DFT results

cubic boron nitride, Co_B, charge 0, spin 1, about Cs symmetry, nucleus: B with 4 N at 1.51 to 1.57 Å, 2.63 Å from the atom with the most spin
functional: r²SCAN on HSE06 geometries
remark: in a test radical the isotropic part was over 25% off the all-electron value
isotropic component of the boron-11 hyperfine interaction: 0.54 MHz
A_dip(¹¹B) (A∥ = A_iso + 2A_dip): 1.05 MHz

diamond (carbon), B_C-O_C complex, charge 0, spin 1/2, about Cs symmetry, nucleus: B with 3 C at 1.56 to 1.58 Å and 1 O at 1.58 Å, part of the defect, 2.81 Å from the atom with the most spin
functional: r²SCAN on HSE06 geometries
remark: in a test radical the isotropic part was over 25% off the all-electron value
isotropic component of the boron-11 hyperfine interaction: 0.49 MHz
A_dip(¹¹B) (A∥ = A_iso + 2A_dip): 1.18 MHz

alpha-gallium nitride, B_Ga-F_N complex, charge +1, spin 1/2, about C1 symmetry, nucleus: B with 3 N at 1.53 Å, part of the defect, 3.71 Å from the atom with the most spin
functional: PBEsol on HSE06 geometries
remark: this charge is never the stable one
isotropic component of the boron-11 hyperfine interaction: -0.38 MHz
A_dip(¹¹B) (A∥ = A_iso + 2A_dip): 0.56 MHz
e²qQ/h for ¹¹B: 3.39 MHz
spin-up minus spin-down electron count in the atom's Voronoi cell: 0.006 electrons

periclase (magnesium oxide), B_Mg-B_Mg complex, charge -1, spin 1/2, about C2v symmetry, nucleus: B with 2 O at 1.44 to 1.50 Å, 1 B at 1.55 Å and 1 Mg at 2.39 Å, part of the defect and with the most spin, mean of 2 alike
functional: HSE06
remark: in a test radical the isotropic part was over 25% off the all-electron value
isotropic component of the boron-11 hyperfine interaction: 0.37 MHz
A_dip(¹¹B) (A∥ = A_iso + 2A_dip): 26.9 MHz

zinc-blende gallium arsenide, B_Ga-Ga_As complex, charge -1, spin 1/2, about Cs symmetry, nucleus: B with 1 Ga at 2.12 Å and 3 As at 2.15 Å, part of the defect, 2.12 Å from the atom with the most spin
functional: DD-PBE0 on HSE06 geometries
isotropic component of the boron-11 hyperfine interaction: -7.59 MHz
A_dip(¹¹B) (A∥ = A_iso + 2A_dip): -0.21 MHz
e²qQ/h for ¹¹B: -1.23 MHz
spin-up minus spin-down electron count in the atom's Voronoi cell: -0.001 electrons

HfSiO4 (hafnium silicate) (space group I41/amd), B_Si-B_Si complex, charge -1, spin 1/2, about C1 symmetry, nucleus: B with 4 O at 1.44 to 1.63 Å, part of the defect, 1.63 Å from the atom with the most spin
functional: r²SCAN on HSE06 geometries
remark: this charge is never the stable one; in a test radical the isotropic part was over 25% off the all-electron value
isotropic component of the boron-11 hyperfine interaction: -15.1 MHz
A_dip(¹¹B) (A∥ = A_iso + 2A_dip): 2.10 MHz